First-principles data

Calculations on the aqueous cleavage of the Si-N bond of SiF3-NHSiF3 (a cluster model of silicon nitride) by HF2⁻ (3 further explicit waters, etchant at 1 mol/L, associative path) with r²SCAN-D4/SMD//B3LYP-D4 (remark: this method missed its lab check; a structure keeps a stray imaginary mode) yield a ΔG of adduct intermediate IM4 with respect to the separate reactants at 25 °C of -57.1 kJ/mol.